Calculated properties

Formula, Symmetry, Theory, Remark, ΔE (vs. P213 phase) [meV per atom]
CsCl-type CoSi, No. 221, PBE, doubtful: it includes the strain energy of another functional's geometry, 205.8